Crystal; Case; Theory; Remark; Result
the aqueous cleavage of the B-F bond of [B(OH)F2-F]⁻ by OH⁻; 3 further explicit waters, etchant at 1 mol/L, an alternative to the lowest path found, direct path with no adduct; PBE0-D3(BJ)/SMD//B3LYP-D4; "this method missed its lab check; continuum solvation is poor at so high a charge"; ΔG‡ at 25 °C (maximum rise in G from the reactants or any prior minimum) 133.1 kJ/mol
aqueous cleavage of the Si-N bond of Si(OH)2-NH in the ring Si(OH)2NH(SiH2NH)3 (a cluster model of silicon nitride) by water; associative mechanism, in pure water, 3 extra water molecules treated explicitly; PBE0-D3(BJ)/SMD//B3LYP-D4; "this method missed its lab check; a lower path may exist; ωB97M-V's Si-N barriers are far below those from measured etch rates"; "ΔG‡ at 25 °C (maximum rise in G from the reactants or any prior minimum) 79.0 kJ/mol; decadic logarithm of the Eyring–Polanyi rate per bond in s⁻¹ at 25 °C in neat water -1.1"
wet-etch step in which aqueous F⁻ together with NH4⁺ breaks the Si-O bond of Si(OH)3-OSi(OH)3 (cluster model for SiO2); microsolvated by 3 additional H2O, c(preassociated etchant) = 1 mol/L, associative path; LC-ωPBE-D3(BJ)/SMD//B3LYP-D4; this method missed its lab check; "ΔG‡ at 25 °C (maximum rise in G from the reactants or any prior minimum) 55.4 kJ/mol; log₁₀(k_TST/s⁻¹) per bond (25 °C, [preassociated etchant] = 1 M) 3.1"
In(OH)2(H2O)–NH2 + H3O⁺(aq) (In–N acid hydrolysis, InN cluster model); extra explicit H2O: 3, etchant: 1 mol/L, reaction type: hydrolysis; PBE0-D3(BJ)/SMD//B3LYP-D4; "this method missed its lab check; the metal has fewer neighbors than in many solids, so may react far more easily than its film; the metal may hold too few waters; ωB97M-V's barriers on metals are below measured ones"; "ΔG‡ at 25 °C (maximum rise in G from the reactants or any prior minimum) 54.7 kJ/mol; log10(k_Eyring/s⁻¹) per bond at 25 °C with 1 mol/L etchant 3.2"
wet-etch step in which HF in water breaks the Si-C bond of the SiC or SiCO model cluster Si(OH)3-CH2CH2SiH3; 3 additional explicit water molecules, 1 M etchant, associative mechanism; PBE0-D3(BJ)/SMD//B3LYP-D4; this method missed its lab check; "ΔG‡ at 25 °C (maximum rise in G from the reactants or any prior minimum) 162.9 kJ/mol; log10(k_Eyring/s⁻¹) per bond at 25 °C with 1 mol/L etchant -15.8"
the aqueous cleavage of the Si-C bond of SiF3-CH3 (a cluster model of a low-k organosilicate) by acid hydrolysis with H3O⁺; 1 further explicit water, etchant at 1 mol/L, an alternative to the lowest path found, direct path with no adduct; ωB97M-V/C-PCM//B3LYP-D4; "this method missed its lab check; a structure keeps a stray imaginary mode; with so few waters the separated reactants lie too high, so the etchant seems too reactive"; ΔG‡ at 25 °C (maximum rise in G from the reactants or any prior minimum) 205.9 kJ/mol
Si–N scission of a water-solvated silicon nitride cluster (SiF3-NHSiH3) by HF in combination with the H3O⁺ cation; microsolvated by 3 additional H2O, c(preassociated etchant) = 1 mol/L, associative path; PBE0-D3(BJ)/SMD//B3LYP-D4; "this method missed its lab check; rough, as its top isn't a saddle; ωB97M-V's Si-N barriers are far below those from measured etch rates"; "Gibbs energy of activation at 25 °C taken as the largest increase from the reactants or any preceding minimum on or off the reaction path 54.5 kJ/mol; log₁₀(k_TST/s⁻¹) per bond (25 °C, [preassociated etchant] = 1 M) 3.2"
H2PO4⁻-mediated hydrolysis of the Si–O linkage in the SiO2 model compound Si(OSiH3)2F-OSiH3 under aqueous conditions; 3 additional explicit water molecules, 1 M etchant, associative mechanism; ωB97M-V/C-PCM//B3LYP-D4; this method missed its lab check; "ΔG‡ at 25 °C (maximum rise in G from the reactants or any prior minimum) 57.0 kJ/mol; log10(k_Eyring/s⁻¹) per bond at 25 °C with 1 mol/L etchant 2.8"